DFT results

harmonic transition-state theory on RPBE//rev-vdW-DF2 predicts that the reaction IrCl(CO)3* → Ir(CO)3* + Cl* on Ir(111) precovered with 6.8 Cl per nm² (1.03 nm² cell) (remark: the barrier may be too high, as the path starts above the reactants' lowest state; the saddle has no imaginary mode on a rigid slab; may be too fast, as any rise to the separated fragments isn't counted) has a log10 of the probability of reaction per impinging gas molecule at 300 °C, provided the layer does not block it of -18.9.
harmonic transition-state theory on optB88-vdW//rev-vdW-DF2 predicts that the dissociation of adsorbed NH3 into NH2* and H* on Ru(0001) bearing 1.3 hexafluoroacetylacetonate per nm² (1.59 nm² cell, hfac: hexafluoroacetylacetonate) (remark: the same calculation in rev-vdW-DF2 missed its lab check on clean surfaces' barriers; any barrier to entering the layer is left out) has a log10 of the probability of reaction per impinging gas molecule at 300 °C, provided the layer does not block it of -1.1.